Relaxed structures from a DFT study of Mo2C (Pbcn); ζ-Fe2N-type structure, axes a < c < b, in shear on (010) along [100]

They can include metastable forms, forms that only their symmetry keeps from distorting, and reference structures, such as a clean host or a free molecule. Many lattices were held, and may come from another functional.

The crystal (Mo2C), relaxed in r2SCAN with its shear strain held at 1.4% and its other strains free:
{"group": "P2_1/c", "cell": {"a": 4.723, "b": 5.211, "c": 7.626, "beta": 127.46}, "sites": [["C", "4e", 0.3774, 0.7495, 0.8776], ["Mo", "4e", 0.1231, 0.0802, 0.3781], ["Mo", "4e", 0.3671, 0.5787, 0.6219]]}

The crystal (Mo2C), relaxed in r2SCAN with its shear strain held at 3.5% and its other strains free:
{"group": "P2_1/c", "cell": {"a": 4.725, "b": 5.21, "c": 7.552, "beta": 126.7}, "sites": [["C", "4e", 0.3769, 0.7489, 0.8776], ["Mo", "4e", 0.1226, 0.0815, 0.3781], ["Mo", "4e", 0.3666, 0.5776, 0.6216]]}

The crystal (Mo2C), relaxed in r2SCAN with its shear strain held at 7% and its other strains free:
{"group": "P2_1/c", "cell": {"a": 4.733, "b": 5.207, "c": 7.436, "beta": 125.42}, "sites": [["C", "4e", 0.3761, 0.7476, 0.8774], ["Mo", "4e", 0.1213, 0.0838, 0.3783], ["Mo", "4e", 0.3646, 0.5756, 0.6206]]}

The crystal (Mo2C), relaxed in r2SCAN with its shear strain held at 10.5% and its other strains free:
{"group": "P2_1/c", "cell": {"a": 4.748, "b": 5.203, "c": 7.328, "beta": 124.15}, "sites": [["C", "4e", 0.1247, 0.2461, 0.6228], ["Mo", "4e", 0.139, 0.073, 0.8811], ["Mo", "4e", 0.3806, 0.5862, 0.1209]]}

The crystal (Mo2C), relaxed in r2SCAN with its shear strain held at 14% and its other strains free:
{"group": "P2_1/c", "cell": {"a": 4.78, "b": 5.194, "c": 7.224, "beta": 122.98}, "sites": [["C", "4e", 0.3744, 0.7443, 0.8768], ["Mo", "4e", 0.117, 0.0888, 0.3802], ["Mo", "4e", 0.3545, 0.5695, 0.6157]]}

The crystal (Mo2C), relaxed in r2SCAN with its shear strain held at 17.5% and its other strains free:
{"group": "P2_1/c", "cell": {"a": 4.834, "b": 5.181, "c": 7.124, "beta": 121.99}, "sites": [["C", "4e", 0.3733, 0.7424, 0.8758], ["Mo", "4e", 0.1148, 0.0915, 0.3816], ["Mo", "4e", 0.3457, 0.5646, 0.6111]]}

The crystal (Mo2C), relaxed in r2SCAN with its shear strain held at 21% and its other strains free:
{"group": "P2_1/c", "cell": {"a": 4.886, "b": 5.175, "c": 7.03, "beta": 120.94}, "sites": [["C", "4e", 0.3685, 0.7427, 0.8722], ["Mo", "4e", 0.1171, 0.0927, 0.3855], ["Mo", "4e", 0.3346, 0.5593, 0.6049]]}

The crystal (Mo2C), relaxed in r2SCAN with its shear strain held at 28% and its other strains free:
{"group": "P2_1/c", "cell": {"a": 4.903, "b": 5.235, "c": 6.875, "beta": 117.81}, "sites": [["C", "4e", 0.1337, 0.2481, 0.6374], ["Mo", "4e", 0.1862, 0.0551, 0.9077], ["Mo", "4e", 0.3632, 0.5869, 0.0964]]}

The crystal (Mo2C), relaxed in r2SCAN with its shear strain held at 24.5% and its other strains free:
{"group": "P2_1/c", "cell": {"a": 4.911, "b": 5.183, "c": 6.956, "beta": 119.52}, "sites": [["C", "4e", 0.3657, 0.7446, 0.8679], ["Mo", "4e", 0.1246, 0.0909, 0.3924], ["Mo", "4e", 0.3249, 0.556, 0.5991]]}

The crystal (Mo2C), relaxed in PBEsol with its shear strain held at 1.4% and its other strains free:
{"group": "P2_1/c", "cell": {"a": 4.707, "b": 5.178, "c": 7.582, "beta": 127.57}, "sites": [["C", "4e", 0.3767, 0.7495, 0.8771], ["Mo", "4e", 0.1231, 0.0806, 0.3778], ["Mo", "4e", 0.3678, 0.5789, 0.6222]]}

The crystal (Mo2C), relaxed in PBEsol with its shear strain held at 3.5% and its other strains free:
{"group": "P2_1/c", "cell": {"a": 4.71, "b": 5.176, "c": 7.509, "beta": 126.81}, "sites": [["C", "4e", 0.3762, 0.7487, 0.8771], ["Mo", "4e", 0.1226, 0.082, 0.3777], ["Mo", "4e", 0.3675, 0.5776, 0.622]]}

The crystal (Mo2C), relaxed in PBEsol with its shear strain held at 7% and its other strains free:
{"group": "P2_1/c", "cell": {"a": 4.716, "b": 5.174, "c": 7.392, "beta": 125.52}, "sites": [["C", "4e", 0.3752, 0.7472, 0.8771], ["Mo", "4e", 0.1213, 0.0845, 0.378], ["Mo", "4e", 0.3659, 0.5753, 0.6213]]}

The crystal (Mo2C), relaxed in PBEsol with its shear strain held at 10.5% and its other strains free:
{"group": "P2_1/c", "cell": {"a": 4.73, "b": 5.171, "c": 7.284, "beta": 124.25}, "sites": [["C", "4e", 0.3744, 0.7455, 0.8771], ["Mo", "4e", 0.1195, 0.087, 0.3785], ["Mo", "4e", 0.3627, 0.5725, 0.6198]]}

The crystal (Mo2C), relaxed in PBEsol with its shear strain held at 14% and its other strains free:
{"group": "P2_1/c", "cell": {"a": 4.756, "b": 5.163, "c": 7.182, "beta": 123.03}, "sites": [["C", "4e", 0.3741, 0.7436, 0.8772], ["Mo", "4e", 0.117, 0.0896, 0.3791], ["Mo", "4e", 0.3575, 0.5691, 0.6174]]}

The crystal (Mo2C), relaxed in PBEsol with its shear strain held at 17.5% and its other strains free:
{"group": "P2_1/c", "cell": {"a": 4.798, "b": 5.152, "c": 7.083, "beta": 121.93}, "sites": [["C", "4e", 0.3736, 0.7416, 0.877], ["Mo", "4e", 0.1144, 0.0923, 0.3801], ["Mo", "4e", 0.3504, 0.5648, 0.614]]}

The crystal (Mo2C), relaxed in PBEsol with its shear strain held at 21% and its other strains free:
{"group": "P2_1/c", "cell": {"a": 4.839, "b": 5.148, "c": 6.992, "beta": 120.77}, "sites": [["C", "4e", 0.3695, 0.7421, 0.8737], ["Mo", "4e", 0.1174, 0.0934, 0.384], ["Mo", "4e", 0.3394, 0.56, 0.6081]]}

The crystal (Mo2C), relaxed in PBEsol with its shear strain held at 28% and its other strains free:
{"group": "P2_1/c", "cell": {"a": 4.864, "b": 5.195, "c": 6.845, "beta": 117.69}, "sites": [["C", "4e", 0.3654, 0.7487, 0.8629], ["Mo", "4e", 0.1378, 0.0878, 0.4015], ["Mo", "4e", 0.3168, 0.5555, 0.5948]]}

The crystal (Mo2C), relaxed in PBEsol with its shear strain held at 31.5% and its other strains free:
{"group": "P2_1/c", "cell": {"a": 4.764, "b": 5.29, "c": 6.844, "beta": 114.8}, "sites": [["C", "4e", 0.4059, 0.7416, 0.8709], ["Mo", "4e", 0.1614, 0.0799, 0.4126], ["Mo", "4e", 0.2996, 0.5656, 0.5856]]}

The crystal (Mo2C), relaxed in PBEsol with its shear strain held at 24.5% and its other strains free:
{"group": "P2_1/c", "cell": {"a": 4.864, "b": 5.159, "c": 6.916, "beta": 119.37}, "sites": [["C", "4e", 0.3663, 0.7445, 0.869], ["Mo", "4e", 0.1261, 0.0918, 0.3914], ["Mo", "4e", 0.3282, 0.5569, 0.6017]]}

The crystal (Mo2C), relaxed in RPBE with its shear strain held at 1.4% and its other strains free:
{"group": "P2_1/c", "cell": {"a": 4.764, "b": 5.245, "c": 7.677, "beta": 127.55}, "sites": [["C", "4e", 0.3765, 0.7496, 0.8768], ["Mo", "4e", 0.124, 0.0804, 0.3777], ["Mo", "4e", 0.3688, 0.5789, 0.6223]]}

The crystal (Mo2C), relaxed in RPBE with its shear strain held at 3.5% and its other strains free:
{"group": "P2_1/c", "cell": {"a": 4.766, "b": 5.244, "c": 7.603, "beta": 126.79}, "sites": [["C", "4e", 0.3759, 0.7489, 0.8768], ["Mo", "4e", 0.1235, 0.0817, 0.3778], ["Mo", "4e", 0.3685, 0.5778, 0.6221]]}

The crystal (Mo2C), relaxed in RPBE with its shear strain held at 7% and its other strains free:
{"group": "P2_1/c", "cell": {"a": 4.773, "b": 5.241, "c": 7.486, "beta": 125.5}, "sites": [["C", "4e", 0.125, 0.2477, 0.6233], ["Mo", "4e", 0.1332, 0.0759, 0.8787], ["Mo", "4e", 0.3778, 0.5839, 0.1219]]}

The crystal (Mo2C), relaxed in RPBE with its shear strain held at 10.5% and its other strains free:
{"group": "P2_1/c", "cell": {"a": 4.787, "b": 5.237, "c": 7.379, "beta": 124.2}, "sites": [["C", "4e", 0.3742, 0.7462, 0.8767], ["Mo", "4e", 0.1203, 0.0862, 0.3787], ["Mo", "4e", 0.3638, 0.5734, 0.62]]}

The crystal (Mo2C), relaxed in RPBE with its shear strain held at 14% and its other strains free:
{"group": "P2_1/c", "cell": {"a": 4.814, "b": 5.229, "c": 7.277, "beta": 122.99}, "sites": [["C", "4e", 0.3736, 0.7445, 0.8766], ["Mo", "4e", 0.1179, 0.0885, 0.3797], ["Mo", "4e", 0.3581, 0.5701, 0.6173]]}

The crystal (Mo2C), relaxed in RPBE with its shear strain held at 17.5% and its other strains free:
{"group": "P2_1/c", "cell": {"a": 4.861, "b": 5.217, "c": 7.178, "beta": 121.93}, "sites": [["C", "4e", 0.373, 0.7426, 0.8759], ["Mo", "4e", 0.1156, 0.0912, 0.381], ["Mo", "4e", 0.3495, 0.5658, 0.613]]}

The crystal (Mo2C), relaxed in RPBE with its shear strain held at 21% and its other strains free:
{"group": "P2_1/c", "cell": {"a": 4.907, "b": 5.214, "c": 7.085, "beta": 120.81}, "sites": [["C", "4e", 0.3686, 0.7433, 0.872], ["Mo", "4e", 0.1192, 0.0922, 0.3856], ["Mo", "4e", 0.3373, 0.5609, 0.6064]]}

The crystal (Mo2C), relaxed in RPBE with its shear strain held at 28% and its other strains free:
{"group": "P2_1/c", "cell": {"a": 4.921, "b": 5.278, "c": 6.932, "beta": 117.65}, "sites": [["C", "4e", 0.1325, 0.2489, 0.6373], ["Mo", "4e", 0.1847, 0.0572, 0.9066], ["Mo", "4e", 0.3593, 0.5863, 0.0954]]}

The crystal (Mo2C), relaxed in RPBE with its shear strain held at 24.5% and its other strains free:
{"group": "P2_1/c", "cell": {"a": 4.933, "b": 5.223, "c": 7.011, "beta": 119.4}, "sites": [["C", "4e", 0.3658, 0.7456, 0.8676], ["Mo", "4e", 0.1276, 0.0901, 0.3931], ["Mo", "4e", 0.3268, 0.5577, 0.6002]]}
